Simulation summary

At the r²SCAN+rVV10 level, Y6Sb2PTe3 (C2/m, #12) shows an Y 4d projected DOS at the Fermi level (states/eV per Y atom) of 0.55, a Sb 5s projected DOS at the Fermi level (states/eV per Sb atom) of 0.004, a Sb 5p projected DOS at the Fermi level (states/eV per Sb atom) of 0.071, a P 3p projected DOS at the Fermi level (states/eV per P atom) of 0.033, a Te 5s projected DOS at the Fermi level (states/eV per Te atom) of 0.002 and a Te 5p projected DOS at the Fermi level (states/eV per Te atom) of 0.066.
At the r²SCAN level, TiVMn2 (Fm-3m, #225) shows a Ti 3d projected DOS at the Fermi level (states/eV per Ti atom) of 0.69, a V 3d projected DOS at the Fermi level (states/eV per V atom) of 0.36 and a Mn 3d projected DOS at the Fermi level (states/eV per Mn atom) of 0.61.
At the r²SCAN level, VRuIrZn (F-43m, #216) shows a V 3d projected DOS at the Fermi level (states/eV per V atom) of 0.35, a Ru 4d projected DOS at the Fermi level (states/eV per Ru atom) of 0.091, an Ir 5d projected DOS at the Fermi level (states/eV per Ir atom) of 0.071 and a Zn 3d projected DOS at the Fermi level (states/eV per Zn atom) of 0.008.
At the r²SCAN level, TaCuSi (Imma, #74) shows a Ta 5d projected DOS at the Fermi level (states/eV per Ta atom) of 0.23, a Cu 3d projected DOS at the Fermi level (states/eV per Cu atom) of 0.041 and a Si 3p projected DOS at the Fermi level (states/eV per Si atom) of 0.046.
According to r²SCAN, Sc3PdGe3 (C2/m, #12) has a Sc 3d projected DOS at the Fermi level (states/eV per Sc atom) of 0.62, a Pd 4d projected DOS at the Fermi level (states/eV per Pd atom) of 0.17, a Ge 4s projected DOS at the Fermi level (states/eV per Ge atom) of 0.007 and a Ge 4p projected DOS at the Fermi level (states/eV per Ge atom) of 0.21.
At the r²SCAN level, Ni2PtSi4 (R-3m) shows a Ni 3d projected DOS at the Fermi level (states/eV per Ni atom) of 0.20, a Pt 5d projected DOS at the Fermi level (states/eV per Pt atom) of 0.20 and a Si 3p projected DOS at the Fermi level (states/eV per Si atom) of 0.22.
At the r²SCAN level, CrMnIr4Ga2 (P4/mmm) shows a Cr 3d projected DOS at the Fermi level (states/eV per Cr atom) of 0.94, a Mn 3d projected DOS at the Fermi level (states/eV per Mn atom) of 0.095, an Ir 5d projected DOS at the Fermi level (states/eV per Ir atom) of 0.49, a Ga 4s projected DOS at the Fermi level (states/eV per Ga atom) of 0.005 and a Ga 4p projected DOS at the Fermi level (states/eV per Ga atom) of 0.051.
At the r²SCAN level, AgGaAl14 (Amm2) shows an Ag 4d projected DOS at the Fermi level (states/eV per Ag atom) of 0.088, a Ga 4s projected DOS at the Fermi level (states/eV per Ga atom) of 0.11, a Ga 4p projected DOS at the Fermi level (states/eV per Ga atom) of 0.25 and an Al 3p projected DOS at the Fermi level (states/eV per Al atom) of 0.25.
According to r²SCAN, SrPt2GaGe (P4/nmm, #129) has a Sr 4d projected DOS at the Fermi level (states/eV per Sr atom) of 0.48, a Pt 5d projected DOS at the Fermi level (states/eV per Pt atom) of 0.37, a Ga 4s projected DOS at the Fermi level (states/eV per Ga atom) of 0.050, a Ga 4p projected DOS at the Fermi level (states/eV per Ga atom) of 0.63, a Ge 4s projected DOS at the Fermi level (states/eV per Ge atom) of 0.075 and a Ge 4p projected DOS at the Fermi level (states/eV per Ge atom) of 0.47.
According to r²SCAN, Ca3Hg2 (P4/mbm, #127) has a Ca 3d projected DOS at the Fermi level (states/eV per Ca atom) of 0.61 and a Hg 5d projected DOS at the Fermi level (states/eV per Hg atom) of 0.010.
At the r²SCAN level, FeRh2Ir5 (I4/mmm, #139) shows a Fe 3d projected DOS at the Fermi level (states/eV per Fe atom) of 0.46, a Rh 4d projected DOS at the Fermi level (states/eV per Rh atom) of 0.97 and an Ir 5d projected DOS at the Fermi level (states/eV per Ir atom) of 0.83.
According to r²SCAN, W3Mn20C6 (R-3m, #166) has a W 5d projected DOS at the Fermi level (states/eV per W atom) of 0.44, a Mn 3d projected DOS at the Fermi level (states/eV per Mn atom) of 0.69 and a C 2p projected DOS at the Fermi level (states/eV per C atom) of 0.11.
According to r²SCAN, Ta2Mn5AlB2 (P4/mbm) has a Ta 5d projected DOS at the Fermi level (states/eV per Ta atom) of 0.22, a Mn 3d projected DOS at the Fermi level (states/eV per Mn atom) of 0.53, an Al 3p projected DOS at the Fermi level (states/eV per Al atom) of 0.11 and a B 2p projected DOS at the Fermi level (states/eV per B atom) of 0.082.
At the r²SCAN level, YRu4Si2 (P42/mnm) shows an Y 4d projected DOS at the Fermi level (states/eV per Y atom) of 0.35, a Ru 4d projected DOS at the Fermi level (states/eV per Ru atom) of 1.09 and a Si 3p projected DOS at the Fermi level (states/eV per Si atom) of 0.13.
According to r²SCAN, CoZnAs (P4/nmm) has a Co 3d projected DOS at the Fermi level (states/eV per Co atom) of 0.65, a Zn 3d projected DOS at the Fermi level (states/eV per Zn atom) of 0.011, an As 4s projected DOS at the Fermi level (states/eV per As atom) of 0.022 and an As 4p projected DOS at the Fermi level (states/eV per As atom) of 0.27.
According to r²SCAN, CaYIr2Al (Imm2, #44) has a Ca 3d projected DOS at the Fermi level (states/eV per Ca atom) of 0.19, an Y 4d projected DOS at the Fermi level (states/eV per Y atom) of 0.63, an Ir 5d projected DOS at the Fermi level (states/eV per Ir atom) of 0.39 and an Al 3p projected DOS at the Fermi level (states/eV per Al atom) of 0.43.
At the r²SCAN level, ScHf2Pd9 (P4/mmm, #123) shows a Sc 3d projected DOS at the Fermi level (states/eV per Sc atom) of 0.15, a Hf 5d projected DOS at the Fermi level (states/eV per Hf atom) of 0.18 and a Pd 4d projected DOS at the Fermi level (states/eV per Pd atom) of 0.024.
According to r²SCAN, Fe2Ni6Pt (C2/m) has a Fe 3d projected DOS at the Fermi level (states/eV per Fe atom) of 0.53, a Ni 3d projected DOS at the Fermi level (states/eV per Ni atom) of 0.84 and a Pt 5d projected DOS at the Fermi level (states/eV per Pt atom) of 0.59.
At the r²SCAN level, EuGe (Cmcm, #63) shows a Eu 5d projected DOS at the Fermi level (states/eV per Eu atom) of 0.43, a Eu 4f projected DOS at the Fermi level (states/eV per Eu atom) of 0.89, a Ge 4s projected DOS at the Fermi level (states/eV per Ge atom) of 0.006 and a Ge 4p projected DOS at the Fermi level (states/eV per Ge atom) of 0.17.
At the r²SCAN level, ZrTiPt (Amm2, #38) shows a Zr 4d projected DOS at the Fermi level (states/eV per Zr atom) of 1.15, a Ti 3d projected DOS at the Fermi level (states/eV per Ti atom) of 0.95 and a Pt 5d projected DOS at the Fermi level (states/eV per Pt atom) of 0.27.
According to r²SCAN, Y3Rh3In2Sn (Amm2, #38) has an Y 4d projected DOS at the Fermi level (states/eV per Y atom) of 0.66, a Rh 4d projected DOS at the Fermi level (states/eV per Rh atom) of 0.42, an In 5s projected DOS at the Fermi level (states/eV per In atom) of 0.028, an In 5p projected DOS at the Fermi level (states/eV per In atom) of 0.56, a Sn 5s projected DOS at the Fermi level (states/eV per Sn atom) of 0.029 and a Sn 5p projected DOS at the Fermi level (states/eV per Sn atom) of 0.56.
At the r²SCAN level, PaGe3 (Pm-3m, #221) shows a Pa 6d projected DOS at the Fermi level (states/eV per Pa atom) of 0.24, a Pa 5f projected DOS at the Fermi level (states/eV per Pa atom) of 1.31, a Ge 4s projected DOS at the Fermi level (states/eV per Ge atom) of 0.035 and a Ge 4p projected DOS at the Fermi level (states/eV per Ge atom) of 0.28.
According to r²SCAN, Sc4MgNi5 (P4/mmm, #123) has a Sc 3d projected DOS at the Fermi level (states/eV per Sc atom) of 0.49 and a Ni 3d projected DOS at the Fermi level (states/eV per Ni atom) of 0.42.
According to r²SCAN+rVV10, Sr5YSe6 (C2/m, #12) has a Sr 4d projected DOS at the Fermi level (states/eV per Sr atom) of 0.31, an Y 4d projected DOS at the Fermi level (states/eV per Y atom) of 0.80 and a Se 4p projected DOS at the Fermi level (states/eV per Se atom) of 0.027.